DFT results

GeZr₂O₆ (space group C222, orthorhombic) was studied in HSE06@PBE, where its computed smallest direct gap equals 6.281 eV.